DFT results

Q: What does r²SCAN+rVV10//rev-vdW-DF2 give for dmap adsorbed on Ni/Si-terminated NiSi(010) (axes b < a < c) (dmap: 1-dimethylamino-2-propoxide) (remark: the same calculation in rev-vdW-DF2 missed its lab check)?
A: The formation energy (against CH4(g), H2O(g), NH3(g) and H2(g)) is 2.52 eV.

Task: estimate the HSE06 result for V_O near the GeO2/Ge(001) interface (4.9 Å into a-GeO2 from interface 2, 2 Ge neighbors (E_F = E_VBM of Ge, μ set by O2 molecules)) (remark: one site in one model; not checked against measurements).
Answer: formation energy (charge 0) 3.36 eV, formation energy (charge -1) 4.52 eV and formation energy (charge -2) 4.78 eV